Calculated properties

We ran PBEsol on Mn_6 cluster adsorbed on Mo(110) (lowest-energy isomer identified, without surface reaction) (remark: the same calculation in r2SCAN+rVV10 missed its lab check) and found that its E_b/n relative to isolated adatoms (positive = attractive) is 0.44 eV, its energy to remove one atom from the cluster as an isolated adatom is 0.66 eV, its mean adsorption energy per atom relative to free atoms (positive = exothermic) is 4.14 eV, its fragmentation energy, N → 4 + 2 atoms, both fragments adsorbed is 0.80 eV and its fragmentation energy, N → 3 + 3 atoms, both fragments adsorbed is 0.87 eV.
When Cl migration by the interstitial mechanism in zinc-blende GaP [F-43m] (path: the lowest for long-range travel, charge -1) is calculated with HSE06 (remark: a rival form or path lies close; not checked against measurements), the migration volume (positive if pressure raises the barrier) is 1.5 Å³, the minimum ∂E_m/∂ε_biax over orientations, (001) plane, tensile strain positive is -14 meV/%, the highest slope of migration energy vs. tensile biaxial strain in the (001) plane among hop orientations is 0 meV/%, the lower limit over orientations of the slope of hopping barrier versus tensile strain, uniaxial loading along [110] is -66 meV/% and the (∂E_m/∂ε)_max over orientations, uniaxial stress along [110], tension positive is 52 meV/%.
When the band of the Hf-Cl stretch of Cl bonded to Hf (3 modes per cell) at the reacting site before the step O-H* + O-HfCl3* → (O)2HfCl2* + HCl (earlier: HfCl4 binds at O-H and loses Cl as HCl) on silicon (100)-(2×1) surface with one OH group and one hydrogen atom per dimer and the groups lined up on one side of the row (1.2 nm² supercell) is calculated with PBEsol, the intensity-weighted mean harmonic frequency is 362 cm^-1.
We ran LAK on r2SCAN geometries on an O atom (bonded to 1 Ga and 3 Zn; to 1 Ga and 2 Zn without the defect; 3.37 Å from the defect) at an O vacancy with one H 3.9 Å away (charge -1; as H on metal; the missing O was bonded to 1 Ga and 3 Zn; the metals nearest to the vacant site are Ga at 1.6 Å, Zn at 1.6 Å, Ga at 2.0 Å, Ga at 3.2 Å and Ga at 3.3 Å) in amorphous phase of In-Ga-Zn-O with 1:3:2 cation stoichiometry (remark: such values missed their lab check; a learned potential made the glass; it may ionize in a larger cell; metals trap two of the electrons, and in HSE06 such forms are almost never as stable as charge +1) and found that its ¹⁷O NMR quadrupolar coupling parameter C_Q is -3.88 MHz.
We ran rev-vdW-DF2 on SiCl3OC(CH3)(CHC(CH3)(O))(ads) → acac(ads) + SiCl3(ads) on ScSi(010) with Sc/Si termination (axes c < a < b) (acac: acetylacetonate) (remark: this method missed its lab check; a lower, chelated state may have been missed; the path may rise further; it probably has a faster way to split; only an estimate, as no saddle converged) and found that its barrier height from the adsorbed reactant to the transition state is 0.05 eV.
We ran HSE06 on a nitrogen dangling bond with three Ga neighbours plus an added F atom, near the interface of SiO2 grown on the polar faces of GaN (at a depth of 1.1 Å in GaN, measured from interface 2 between its N face (000-1) and SiO2) (remark: one site in one model; a metastable level; a lower structure may be missing; the carrier is trapped on other atoms nearby; this method missed its lab check) and found that its (+1/0) charge transition level above the VBM of GaN is 0.58 eV.
When an I atom (in I2Si; bonded to Si, and to Co of the surface) of reacted SiI4 (split into I2Si (on Co and Si) and 2 × I (on Co and Si)) on adsorbate-free CoSi2(111) cut to expose an intact Si-Co-Si sandwich layer (coverage 0.91 × 10¹⁴ cm⁻²) is calculated with RPBE ΔSCF on r2SCAN+rVV10 geometries (remark: not checked against measurements; other products may be lower), the I 3d5/2 binding energy shift relative to I bonded to Si in gas-phase SiI4 (work function of the adsorbate-free surface added) is -1.31 eV.
We ran HSE06 ΔSCF on r2SCAN+rVV10 geometries on an Al atom (bonded to 2 C and Cl, and to N of the surface) of intact adsorbed AlMe2Cl on AlN(10-10) fully covered with Al-NH2 and N-H groups (one NH2 per top Al, one H per top N) (coverage 1.08 × 10¹⁴ cm⁻²) (remark: its lab check passed, but had no case like this) and found that its Al 2p3/2 CLS relative to the substrate component is -0.07 eV.
When the gas-phase reaction Al(CH3CH(CH3)O)(CH3)2 + SiCl(OSiH3)3 → Al(CH3CH(CH3)O)(CH3)Cl + Si(CH3)(OSiH3)3 (second reactant: a molecular model of a chloride; surface modeled: silica) is calculated with ωB97X-D3(BJ) (remark: another of the model's groups binds in the highest saddle, which may lie too low), the activation entropy at 298 K and 1 bar relative to the separated reactants on the singlet surface is -267.4 J/(mol K) and the ΔZPE‡ (singlet, relative to separated reactants) is 12.2 kJ mol⁻¹.
We ran LAK on r2SCAN geometries on beta-Ga2O3 (C2/m) containing 3.2×10²¹ vanadium atoms per cubic centimeter in place of 8.33% of its gallium atoms (neutral dopant in a periodic supercell, site coordinated by 6 O, undoped r2SCAN lattice parameters, without SOC) (remark: not checked against measurements) and found that its root-mean-square matrix element for electron scattering by dopants, multiplied by the cell volume, at wavevector transfer 0.87 Å⁻¹ and 1.74 eV from the band edge is 26 eV Å³.
When one Se atom on free-standing 1H-MoS2 monolayer containing one O_S substitution in the upper S sublayer is calculated with r2SCAN+rVV10 (remark: barely checked against measurements), the energy released on binding the free atom at its most stable site is 1.49 eV and the energy relative to an adatom on the pristine sheet, at its deepest site is 0.01 eV.
We ran r2SCAN on rock salt-type ZnO:Na,Y (4.17% Na, 4.17% Y, relative to all cations) (no applied stress, one SQS realization with cell contents Zn44Na2Y2O48) (remark: the same calculation in r2SCAN+rVV10 missed its lab check) and found that its energy relative to the wurtzite phase is 154.1 meV per formula unit.
We ran r2SCAN on an O atom (neighbours Ga at 1.81 Å (which has 4 O), In at 2.19 Å (5 O), In at 2.37 Å (7 O); 2.48 Å from the defect) at an O vacancy holding two H (charge 0; as two H on metals; the missing O was bonded to 2 In and 2 Ga; nearest metals Ga at 1.8 Å, In at 2.3 Å, Ga at 2.5 Å, In at 2.6 Å and Ga at 3.5 Å) in amorphous In-Ga oxide (In:Ga = 3:1) (remark: such values missed their lab check; a learned potential made the glass; the sign means little, as η is near 1) and found that its ¹⁷O NMR quadrupolar coupling parameter C_Q is 5.43 MHz and its asymmetry η_Q of the quadrupole coupling tensor is 0.90.
We ran HSE06 ΔSCF on r2SCAN+rVV10 geometries on an N atom (in a molecule with no bond to the surface; bonded to 2 C and Si; accepting an H bond from O; one of 2 alike) of intact adsorbed SiMe2(NMe2)2 on hydroxylated α-Al2O3(0001), with 15.3 bridging OH per nm² (coverage 0.73 per nm²) (remark: not checked against measurements) and found that its N 1s CLS (ref.: N bonded to 2 C and 1 Si in BDMADMS gas) is -0.44 eV.
When Os impurity in hexagonal TaSi2 (tantalum disilicide) [P6_222] (element-rich limits at μ_i = μ_i(pure element) or where a vacancy formation energy reaches zero, other compounds neglected) is calculated with PBEsol on r2SCAN geometries (remark: the same calculation in r2SCAN missed its lab check; this route is in doubt), the equilibrium activation energy for diffusion by the Ta vacancy mechanism, relative to its most stable site (Ta-rich limit) is 8.82 eV and the equilibrium activation energy for diffusion by the Ta vacancy mechanism, relative to its most stable site (Si-rich limit) is 7.07 eV.
When a C atom (in C6H17HfN2O; bonded to 3 H and N; C-N 1.45 Å) of the adsorbed product of the step O-Hf(NEtMe)3* + H2O → O-Hf(NEtMe)2(OH)* + HNEtMe (earlier: Hf(NEtMe)4 binds at O-H and loses NEtMe as HNEtMe) on InGaZnO4 (amorphous, 6.9 surface OH per nm²) (coverage 0.86 × 10¹⁴ cm⁻²) is calculated with r2SCAN+rVV10 (remark: one small patch, and a learned potential made the glass; the surface is metastable, as it has a lower form; the product may have lower forms), the shortest C–H bond length is 1.09 Å, the d_max(C–H) is 1.10 Å and the z coordinate relative to the highest non-hydrogen atom of the slab without adsorbate is 3.5 Å.
We ran r2SCAN on a Ga atom (bonded to 4 O at 1.85 to 1.91 Å) in amorphous In-Ga-Zn oxide (In:Ga:Zn = 1:2:1) (defect-free, quenched sample 8) (remark: such values missed their lab check; a learned potential made the glass) and found that its nuclear quadrupole coupling constant C_Q of ⁷¹Ga is -14.3 MHz and its asymmetry η_Q of the quadrupole coupling tensor is 0.59.
When the reaction CH3CCHC* → CH2CCHC* + H* on Al/Cu-terminated θ-CuAl2(101) is calculated with rev-vdW-DF2 (remark: this method missed its lab check), the barrier height from the adsorbed reactant to the transition state is 1.48 eV.
We ran DLPNO-CCSD(T)/CBS//B3LYP-D4 plus ωB97M-V/SMD solvation on the aqueous reaction HF + Ga(OH)2(OGaCl2(H2O))(H2O) → GaFCl2(H2O) + Ga(OH)3(H2O) (undissociated molecules at 1 mol/L in pure water, no explicit solvent) (remark: checked against only a few measurements; the continuum hydrates HF too weakly) and found that its free-energy change ΔG from reactants to products at 25 °C is 5.3 kJ mol⁻¹.
We ran r2SCAN+rVV10 on 3-atom Mn cluster on α-SiO2(101) (cristobalite) with a surface F density of 4.9 nm⁻² (unreacted with the surface) (remark: this method missed its lab check; the flat form isn't level) and found that its E(heaped or upright) − E(flat-lying) is -0.70 eV.
We ran r2SCAN on PBEsol geometries on randomly placed Sb atoms on Si sites in NiSi [Pnma] (12.0 per 100 lattice sites, or 24% of the Si sites) (remark: a cell changed shape, which a film might not allow) and found that its approx. Ni share of PDOS(E_F) is 80 %, its approx. Si share of PDOS(E_F) is 14 % and its approx. Sb share of PDOS(E_F) is 7 %.
When an N vacancy with 2 H atoms added near the interface between Si3N4 and the polar faces of Al0.25Ga0.75N (cation-polar (0001) Al0.25Ga0.75N/Si3N4 interface #1, site 1.4 Å into Al0.25Ga0.75N) is calculated with r2SCAN (remark: one site in one model; its depth differs with its charge; the same calculation in HSE06 missed its lab check), the (+1/-1) charge transition level above the VBM of Al0.25Ga0.75N is 2.90 eV.
When one Hf atom on free-standing monolayer h-BN with a 21.8° tilt boundary of pentagons and heptagons, with N-N bonds is calculated with rev-vdW-DF2 on r2SCAN+rVV10 geometries (remark: not checked against measurements; the highest hop lies on one face, not in the crossing; assumes that the spin changes freely), the energy barrier for passing through the monolayer from its lowest-energy site is 4.13 eV.
We ran r2SCAN with HSE06 band edges on Ca on In's site in wurtzite InN [P63mc] (with chemical potentials relative to the elements of -2.43 eV for Ca and 0 eV for In) (remark: an unsure finite-size correction; not checked against measurements) and found that its formation energy (charge 0, Fermi level at VBM) is 2.71 eV, its formation energy (charge -1, Fermi level at VBM) is 2.92 eV and its formation energy ΔE_f with the Fermi level at the center of the bandgap is 2.58 eV.
We ran HSE06 on r2SCAN+rVV10 geometries on Pca2₁ Hf0.5Zr0.5O2 with 12.5% Ga on cation sites, compensated by vacancies on 3.12% of O sites (coherent with the (111) plane of the polar phase at +2% biaxial strain, in its own most stable orientation, one SQS supercell (Hf14Zr14Ga4O62)) (remark: not checked against measurements; the polar phase is strongly distorted; the best-oriented polar phase is strongly distorted) and found that its E_HOMO − E_HOMO(polar Pca2_1 film), anion-aligned is 0.00 eV and its CBM position referenced to the CBM of the polar Pca21 film, using anion alignment is 0.02 eV.
When HBr adsorbed on β-Si3N4(10-10) with 4.5 NH2 and 4.5 NH per nm² (coverage 0.76 per nm², intact) is calculated with r2SCAN+rVV10 (remark: at best metastable, as a reacted form is lower in r2SCAN+rVV10), the surface deformation energy is 0.03 eV, the adsorbate distortion energy is 0.00 eV, the E_int between the deformed adsorbate and surface is -0.30 eV, the E_c^nl contribution to E_ads is -0.16 eV, the ΔZPE of adsorption is 0.04 eV and the maximum harmonic frequency of the adsorbate is 2569 cm^-1.
When a regular Si-Si bond near the interface of Si4O5N2 on Si(001) (0.1 Å into the amorphous Si4O5N2 from interface 2) is calculated with HSE06 (remark: one site in one model; shallow levels aren't counted; a lower state of another sort isn't counted), the defect charge stable across the Si bandgap is 0.00 e.
We ran r2SCAN on an O atom (bonded to 2 In and 1 Ga; 2.34 Å from the defect) at an O vacancy holding one H (charge -1; as H on metal; the missing O was bonded to 1 In and 2 Ga; nearest metals Ga at 1.5 Å, In at 1.6 Å, Ga at 2.3 Å, Ga at 3.3 Å and In at 3.4 Å) in amorphous In-Ga oxide (In:Ga = 1:2) (remark: such values missed their lab check; a learned potential made the glass; metals trap two of the electrons, and in HSE06 such forms are almost never as stable as charge +1) and found that its ¹⁷O NMR quadrupolar coupling parameter C_Q is 5.20 MHz and its asymmetry η_Q of the quadrupole coupling tensor is 0.32.
We ran harmonic transition-state theory on optB88-vdW//rev-vdW-DF2 on the reaction Si3H8* → SiH3SiH2* + SiH3* on Si-terminated IrSi(011) (axes b < a < c) precovered with 5.1 F per nm² (1.57 nm² surface supercell) (remark: the same calculation in rev-vdW-DF2 missed its lab check on clean surfaces' barriers; an adsorbed state may be short-lived; it may split as it lands; the surface itself rearranges; only an estimate, as no saddle converged; further bonds break past the saddle) and found that its log10 of the rate constant of the forward reaction in s⁻¹ at 200 °C is 6.2, its log10 of the rate constant of the forward reaction in s⁻¹ at 300 °C is 7.1 and its log10 of the rate constant of the forward reaction in s⁻¹ at 400 °C is 7.8.
When a pair made of a vacancy on the W sublattice and H in an interstitial position in tungstenite (tungsten disulfide) [P6_3/mmc] (2H, expt. lattice constants, q = -2, Cs defect symmetry) is calculated with r2SCAN, the H–S bond length at the defect is 1.353 Å and the net μ_spin is 1 μB.
When the aqueous conversion of [Hf(HPO4)2(OH)(H2O)2]⁻ (pentagonal bipyramidal, singlet, ligand bound by 4 phosphoryl O, protonated at phosphoryl O ×2) to [Hf(HPO4)(H2PO4)(OH)2(H2O)2]⁻ (pentagonal bipyramidal, singlet, ligand bound by 3 phosphoryl O, protonated at phosphoryl O ×3) (balanced by liquid water; ligand, in any protonation state: phosphate) is calculated with ωB97M-V/SMD//B3LYP-D4 with no outer waters (remark: not checked against measurements), the standard Gibbs energy change (ΔG°, 25 °C) is 10.3 kJ mol⁻¹.
We ran r2SCAN on an O atom (bonded to 2 In and 2 Zn; 2.67 Å from the defect) at interstitial H (charge +1; as a hydroxyl; nearest metals Zn at 2.4 Å, Zn at 2.4 Å, In at 2.5 Å, In at 2.6 Å and In at 2.7 Å) in amorphous phase of In-Ga-Zn-O with 2:1:3 cation stoichiometry (remark: such values missed their lab check; a learned potential made the glass) and found that its ¹⁷O NMR quadrupolar coupling parameter C_Q is 2.26 MHz and its asymmetry η_Q of the quadrupole coupling tensor is 0.19.